Calculated properties

Task: estimate the r²SCAN result for FeTaTeSe$_{2}$ [Pm] (remark: not the ground state).
Answer: net magnetization 0.6 μB/atom

Q: What does r²SCAN-L give for LiRuF$_{6}$ [P312] ((0001) in-plane biaxial strain of -1.2%)?
A: The net magnetization is 0.4 μB/atom.

Q: What does PBEsol+SOC give for CoPt$_{4}$Zn [P4/mmm]?
A: The net magnetization is 0.4 μB/atom.

Task: estimate the HISS result for VTl$_{2}$F$_{4}$ [I4/mmm] ((001) in-plane biaxial strain of +1.6%).
Answer: net magnetization 0.4 μB/atom

Task: estimate the HSE result for MgRuAl [Pmmm].
Answer: net magnetization 0.1 μB/atom

Q: What does revM06 give for CuF$_{3}$ [C2/m] ((001) in-plane biaxial strain of -1.6%)?
A: The net magnetization is 0.5 μB/atom.

Q: What does GGA-PBEsol give for NbFeP [F$\bar{4}$3m] (at the lattice parameters of NbFeAs)?
A: The net magnetization is 0.0 μB/atom.

Task: estimate the HSE result for Hf$_{2}$Zr$_{3}$VN$_{6}$ [P$\bar{6}$2m].
Answer: net magnetization 0.1 μB/atom

Q: What does PBEsol+U give for Ruddlesden-Popper Sr$_{3}$Fe$_{2}$O$_{6}$ [I4/mmm] (remark: not the ground state)?
A: The net magnetization is 0.9 μB/atom.

Task: estimate the HSEsol result for TaWV$_{2}$S$_{8}$ [Pmm2].
Answer: net magnetization 0.2 μB/atom

Q: What does r²SCAN give for MnAl$_{2}$ [P6/mmm] (remark: not the ground state)?
A: The net magnetization is 1.0 μB/atom.

Task: estimate the GGA-PBEsol result for Mn$_{2}$AlPd$_{9}$ [P$\bar{3}$m1].
Answer: net magnetization 0.7 μB/atom

Task: estimate the HSE result for NiPd$_{5}$Ag$_{2}$ [P2/m].
Answer: net magnetization 0.3 μB/atom

Q: What does AM05 give for TiCo$_{5}$ [P$\bar{6}$2m] (remark: doubtful)?
A: The net magnetization is 0.8 μB/atom.

Q: What does PBEsol+SOC give for NiMoO$_{3}$ [R$\bar{3}$]?
A: The net magnetization is 0.2 μB/atom.

Q: What does PBEsol+SOC give for CsErTe$_{2}$ [R$\bar{3}$m] (remark: not the ground state)?
A: The net magnetization is 0.7 μB/atom.

Task: estimate the TM result for Cu$_{2}$CrInO$_{4}$ [C2/m] (remark: not the ground state).
Answer: net magnetization 0.0 μB/atom

Q: What does LDA give for Ni$_{3}$Ag$_{3}$O$_{4}$ [R$\bar{3}$m]?
A: The net magnetization is 0.1 μB/atom.

Task: estimate the r²SCAN result for PtCo2Pd [P4mm] (remark: doubtful: it relaxed to a cell whose proportions differ from the given one's by over 8%).
Answer: net magnetization 1.2 μB/atom

Task: estimate the PBEsol+U result for LaMn$_{2}$GeSi [I4mm].
Answer: net magnetization 0.7 μB/atom

Task: estimate the mTASK result for Sm$_{2}$O$_{2}$S [P$\bar{3}$m1].
Answer: net magnetization 2.0 μB/atom

Q: What does GGA-PBEsol give for FeNi$_{2}$Ge [Fm$\bar{3}$m]?
A: The net magnetization is 0.8 μB/atom.

Q: What does PBEsol+SOC give for GdSnAl$_{3}$ [I4mm] (at the lattice parameters of GdGaAl$_{3}$)?
A: The net magnetization is 1.4 μB/atom.

Q: What does HSE give for CrNi$_{5}$ [Cmmm]?
A: The net magnetization is 1.3 μB/atom.